Simulation summary

formula  space group  case  functional  remark  result
gaseous Ni(CH3N(CH3)NH)Cp  -  -  ωB97M-V//ωB97X-D3(BJ)  -  energy of the triplet relative to the singlet 19.5 kJ/mol
amorphous In-Ga-Zn oxide (In:Ga:Zn = 5:1:3)  -  O atom (bonded to 1 In, 1 Ga and 2 Zn; 4.00 Å from the defect) at interstitial H (charge -1; as a hydroxyl; nearest metals In at 2.5 Å, In at 2.6 Å, In at 2.6 Å, Ga at 2.7 Å and Zn at 3.0 Å)  HSE06 on r²SCAN geometries  such values missed their lab check; a learned potential made the glass; it may ionize in a larger cell; metals trap two of the electrons, and in HSE06 such forms are almost never as stable as charge +1  quadrupole coupling C_Q of ¹⁷O -2.88 MHz
amorphous In-Zn-O with In:Zn = 1:1  -  hydroxyl's O at interstitial H (charge -1; with two electrons trapped on metals)  r²SCAN ΔSCF  a learned potential made the glass; most sites may ionize in a larger cell; some sites aren't minima in HSE06; most sites include a lasting rearrangement of the glass; most sites are probably less stable than at charge +1  scatter (1σ) of the core-level O 1s binding-energy shift (over 30 sites) 0.44 eV
the gas-phase ligand exchange SiH2ClCH3 + Al(CH3)3 → SiH2(CH3)2 + Al(CH3)2Cl  -  -  PW6B95-D3(BJ)//ωB97X-D3(BJ)  not checked against measurements  reaction enthalpy at 298 K -73.8 kJ/mol
amorphous HfO2 on amorphous InGaZnO4  -  O atom (bonded to 1 H at 0.99 Å, 1 Zn at 1.99 Å and 1 In at 2.02 Å; bonded to the added H; 2.1 Å into the amorphous InGaZnO4 from the interface) at Si on Ga's site with added H (charge +2; 2.6 Å into the amorphous InGaZnO4 from the interface) in a stack  PBEsol ΔSCF on HSE06 geometries  atoms' shifts narrowly missed their lab check; one small model of the interface; includes a wider rearrangement of the stack  core-level O 1s binding-energy shift (relative to the same atom without the defect) 1.49 eV; initial-state part of the O 1s shift (relative to the same atom without the defect) 0.87 eV; final-state (screening) part of the O 1s shift (relative to the same atom without the defect) 0.62 eV
amorphous SiO2 surface model (OH coverage = 4.1 nm⁻²)  -  band of the antisymmetric deformation of CH3 bonded to O (6 modes per cell) at the reacting site after the step O-H* + Si(nPr)(OMe)3 → O-Si(OMe)3* + C3H8, cell area 1.5 nm²  rev-vdW-DF2  not checked against measurements; one small patch, and a learned potential made the glass; the product may have lower forms  infrared intensity (per cell, field normal to the surface) 12 km/mol
gas-phase reaction of Ir(Me-amd)(CO) with CH3CH2I by oxidative addition to form Ir(Me-amd)(C2H5)I(CO)  -  Me-amd: N,N'-dimethylacetamidinate  transition-state theory with Eckart tunneling on ωB97M-V//ωB97X-D3(BJ)  this method missed its lab check on rates; overstated, as the saddle lies below the reactants; may be far slower at low pressure; backside and radical paths weren't searched  log10 of the rate constant in cm³ molecule⁻¹ s⁻¹ (100 °C, high-pressure limit) -9.9; log10 of the rate constant in cm³ molecule⁻¹ s⁻¹ (200 °C, high-pressure limit) -11.0; log10 of the rate constant in cm³ molecule⁻¹ s⁻¹ (300 °C, high-pressure limit) -11.8; log10 of the rate constant in cm³ molecule⁻¹ s⁻¹ (400 °C, high-pressure limit) -12.4
NH3* → NH2* + H* on Ru(10-15) with 1.2 nm⁻² of preadsorbed 1,3-cyclohexadiene  -  1.69 nm² cell, chd: 1,3-cyclohexadiene  optB88-vdW//rev-vdW-DF2  the same calculation in rev-vdW-DF2 missed its lab check on clean surfaces' barriers; any barrier to entering the layer is left out  energy of the transition state relative to the gas-phase reactant -0.07 eV
heavily doped AlSb (F-43m) with 3.12% substitution of Al by Ge ([Ge] = 5.4×10²⁰ cm⁻³)  -  regular array of uncharged dopant atoms, r2SCAN+rVV10-optimized cell of the undoped host, spin-orbit effects omitted  TASK on r²SCAN geometries  not checked against measurements  theoretical mean energy of the minority-spin impurity band in the gap (above the valence band edge) 1.65 eV; theoretical bottom of the minority-spin impurity band in the gap (above the valence band edge) 1.32 eV; theoretical top of the minority-spin impurity band in the gap (above the valence band edge) 1.74 eV; filling of the minority-spin impurity band in the gap 6 %; share on Ge of the minority-spin impurity band in the gap 22 %; share on Ge's neighbors of the minority-spin impurity band in the gap 51 %
monoclinic HfO2  P21/c  W interstitial (W_i), total magnetic moment 0 μB for q = +6 and 1 μB for q = +5  DD-r²SCAN  an unsure charge correction  mass-weighted displacement ΔQ between the charge states (+6/+5) 2.28 amu^½ Å; largest displacement of an atom between the charge states (+6/+5) 0.11 Å
GaAs  F-43m  ordered substitutional alloy with Al occupying 1/8 of the Ga sites, F-43m Ga7AlAs8 cell, zero net charge, (111)[11-2] shear deformation with all other strains free to relax  r2SCAN  -  shortest Ga-As distance (among the unstrained crystal's neighbours, at the highest stress) 2.44 Å; longest Ga-As distance (among the unstrained crystal's neighbours, at the highest stress) 2.58 Å; shortest Al-As distance (among the unstrained crystal's neighbours, at the highest stress) 2.44 Å; longest Al-As distance (among the unstrained crystal's neighbours, at the highest stress) 2.55 Å
reaction Pt(CH3)3(Cp)* → Pt(cyclo[CCHCHCHCH])(CH3)3* + H* on Si-terminated PtSi(011) (axes b < a < c) precovered with 3.8 N(CH3)2 per nm²  -  surface cell area 1.58 nm²  harmonic transition-state theory on RPBE//rev-vdW-DF2  may be too fast, as any rise to the separated fragments isn't counted; the reactant is unbound in this method, so this means little  log10 of the forward rate constant in s⁻¹ (200 °C) -9.3; log10 of the forward rate constant in s⁻¹ (300 °C) -5.6; log10 of the forward rate constant in s⁻¹ (400 °C) -3.0